{"formula": "Ca3SnS4", "sg": "P4/mmm", "xc": "LDA", "ΔHf [eV/atom]": -1.89}
{"formula": "Sr2Au2AsPO8", "sg": "Amm2", "xc": "WC", "ΔHf [eV/atom]": -1.77}
{"formula": "In3AlAs3P", "sg": "R3m", "xc": "LDA", "ΔHf [eV/atom]": -0.28}
{"formula": "B4PAsSb2", "sg": "Pmm2", "xc": "HSE06", "ΔHf [eV/atom]": 0.10}
{"formula": "Cu2ZnIn2Se3S2", "sg": "Cm", "xc": "LDA", "remark": "doubtful: it includes the strain energy of another functional's geometry", "ΔHf [eV/atom]": -0.51}
{"formula": "MnRh4", "sg": "I4/m", "xc": "PET-OMat-S (machine-learned potential)", "remark": "not the ground state", "ΔHf [eV/atom]": -0.09}
{"formula": "TiTeSe2S2", "sg": "P-1", "xc": "r2SCAN+D3(BJ)", "ΔHf [eV/atom]": -0.70}
{"formula": "ordered Mg0.2Zn0.8O", "sg": "R-3m", "xc": "SevenNet-0 (machine-learned potential)", "ΔHf [eV/atom]": -1.62}
{"formula": "SrMoF6", "sg": "R-3", "xc": "HSE06", "ΔHf [eV/atom]": -3.21}
{"formula": "Cu4In", "sg": "I4/m", "xc": "PET-OMAD-S (machine-learned potential)", "ΔHf [eV/atom]": 0.02}
{"formula": "Cd6S2Te3Se", "sg": "Cm", "xc": "LDA", "remark": "doubtful: it includes the strain energy of another functional's geometry", "ΔHf [eV/atom]": -0.46}
{"formula": "La3GeTe2", "sg": "P-3m1", "xc": "AM05", "ΔHf [eV/atom]": -1.37}
{"formula": "SnHfTa2S8", "sg": "P2/m", "xc": "r2SCAN+D3(BJ)", "ΔHf [eV/atom]": -1.20}
{"formula": "CaSn5Te6", "sg": "C2/m", "xc": "HSE06", "remark": "doubtful: it includes the strain energy of another functional's geometry", "ΔHf [eV/atom]": -0.51}
{"formula": "CsLuInF7", "sg": "Amm2", "xc": "SevenNet-0 (machine-learned potential)", "ΔHf [eV/atom]": -3.25}
{"formula": "MgCu2GeSe3Te", "sg": "Cm", "xc": "r²SCAN", "ΔHf [eV/atom]": -0.51}